First-principles data

compound & symmetry & case & theory & vacuum work function [eV] \\
\hline
zinc rhenium nitride ZnRe3N6 & P63/mcm & (10-16) surface & r2SCAN & 5.73 \\